Calculated properties

Compound & Symmetry & System & Functional & Remark & Result & experiment \\
\hline
In3Ga3SeTe5 & Cm & sheet, 2 layers & r2SCAN+D3(BJ) & - & energy of cleavage 0.27 J m-2 & - \\
MnFe3Ni2 & C2/m & (001) face, d_slab = 5.2 Å & optB88-vdW & - & calculated VBM–CBM gap 0.00 eV & - \\
CdMn2Br6 & - & neutral vacant Mn site in a sheet, simulation box of 36 atoms & HSE06 & - & calculated largest gap near EF 3.074 eV; calculated electronic gap between occupied and empty levels 0.110 eV; cell spin magnetic moment 33 μ_B; maximum site-projected spin moment 4.636 μ_B & - \\
SrRhBi & P21/m & - & SG4 & - & density of electronic states g(E) within roughly 0.2 eV on either side of the Fermi level 0.525 states/eV per atom & - \\
LaNiGe2 & Pnma & (110) face, d_slab = 9.0 Å & GGA-PBEsol & - & surface energy γ 1.22 J m-2 & - \\
TlMo2O2Cl7 & Pmmn & neutral Cl vacancy (site 1 of 3), 24-atom cell & r2SCAN+rVV10 & - & average nearest-neighbor outward relaxation at the defect site 0.152 angstrom; largest atomic shift in the host crystal 0.468 angstrom & - \\
K2BaCd2Te4 & C2/m & (010) face, d_slab = 4.6 Å & r²SCAN & doubtful: it includes the strain energy of another functional's geometry & surface energy γ 0.28 J m-2 & - \\
Mg3Y4Ir & P4/mmm & neutral Ir vacancy, 32-atom cell & HSE03 & - & density of electronic states g(E) within roughly 0.4 eV on either side of the Fermi level 0.759 states/eV per atom & - \\
NbFeGe & Pnma & (001) face, d_slab = 10.5 Å & r2SCAN+rVV10 & - & density of electronic states g(E) within roughly 0.2 eV on either side of the Fermi level 0.598 states/eV per atom; electron spin polarization in an energy window around EF -11.94 %; maximum site-projected spin moment 2.880 μ_B & - \\
rock-salt uranium antimonide & - & - & TM & - & density of electronic states g(E) within roughly 0.2 eV on either side of the Fermi level 2.316 states/eV per atom; mean magnitude of the group velocity on the Fermi surface 1.196 10⁵ m/s; electron spin polarization in an energy window around EF 81.04 %; maximum site-projected spin moment 2.432 μ_B & ordered moment 2.82 μB (rock-salt, for U, neutron scattering) \\
CaTiIr2Ge & I-4m2 & - & r2SCAN+SOC & - & density of electronic states g(E) within roughly 0.4 eV on either side of the Fermi level 0.618 states/eV per atom & - \\
Mo2Si5C7 & R3m & P substituting for Si (site 4 of 5), 20% P & HSE06 & - & density of electronic states g(E) within roughly 0.4 eV on either side of the Fermi level 0.225 states/eV per atom & - \\
V2AlC MAX phase & P63/mmc & Cu substituting for V, 1 in 16 & rVV10 & - & density of electronic states g(E) within roughly 0.4 eV on either side of the Fermi level 0.565 states/eV per atom & - \\
Au2Cu2Sn & P4/mbm & Pb substituting for Sn, 1 in 6 & GGA-PBEsol & - & energy of substitution 0.47 eV & - \\
kesterite CZTSe & I-4 & Ir dopant on a Sn site, 20% Ir doping & LDA & - & calculated electronic gap between occupied and empty levels 0.000 eV & - \\
Zn5S2SeTe2 & R3m & (11-20) face, d_slab = 6.0 Å & N12 & - & valence band maximum below the vacuum level 5.42 eV & - \\
Ba3Au2Zn2As4 & P-3m1 & neutral vacant Ba site (next to 6 As and 6 Au), relative to the pure elements, supercell of 33 atoms & optPBE-vdW & doubtful: it includes the strain energy of another functional's geometry & E_f 3.74 eV & - \\
In5NAs3Sb & R3m & - & GGA-PBEsol & - & volume per atom 26.6 Å^3/atom & - \\
HgZnSe2 & I-42d & (110) face, d_slab = 6.3 Å & HSE06 & - & calculated smallest valence-to-conduction band gap at the same k-point 2.062 eV & - \\
titanium orthosilicate & P-421m & (001) face, d_slab = 5.7 Å & HSE06 & - & surface energy γ 0.61 J m-2 & - \\
Fe3NiSi4 & R3 & neutral vacant Ni site, relative to the pure elements, supercell of 32 atoms & MACE-MPA-0 (machine-learned potential) & - & E_f 1.43 eV & - \\
niobium gallium carbide MAX phase & P63/mmc & Cd dopant on a Ga site, site fraction 1/8 & PET-OMAD-S (machine-learned potential) & - & energy of substitution 1.14 eV & - \\
MgZrPdAg & F-43m & (110) face, d_slab = 9.3 Å & r2SCAN+SOC & - & work function φ 3.85 eV & - \\
Sr6SiGeO2 & Pmn21 & - & GGA-PBEsol & doubtful: the gap is so narrow that the bands may be inverted & hole effective mass (harmonic mean over directions) 0.141 m₀ & - \\
MoGe & P213 & - & PET-OMAD-S (machine-learned potential) & - & volume per atom 15.1 Å^3/atom & - \\
Mg4AsSe2I & I-4 & - & HLE17 & - & calculated VBM–CBM gap 2.61 eV & - \\
W3MoSi8 & Cmmm & Ge dopant on a Si site (next to 1 Mo, 5 Si and 4 W), 12.5% Ge doping & GGA-PBEsol & - & density of electronic states g(E) within roughly 0.4 eV on either side of the Fermi level 0.145 states/eV per atom & - \\
MgAuP & P3m1 & (11-20) face, d_slab = 4.1 Å & GGA-PBEsol & - & surface energy γ 0.63 J m-2 & - \\
Y2FeZnC & P4/mmm & - & GGA-PBEsol & - & density of electronic states g(E) within roughly 0.4 eV on either side of the Fermi level 0.486 states/eV per atom & - \\
Ga6PAs5 & C2 & (100) surface, 11.9 Å film & HSE12 & - & CBM depth below vacuum 3.75 eV & - \\
Ti2MoGe6 & C222 & (001) face, d_slab = 13.4 Å & r²SCAN & - & average distance from each atom to its closest neighbor 2.598 angstrom; film thickness (nucleus to nucleus) 11.38 angstrom; shortest interatomic distance 2.571 angstrom & - \\
Cu2SiS3 & Cmc21 & Sb dopant on a Cu site, site fraction 1/12 & r²SCAN & - & energy of substitution 3.11 eV & - \\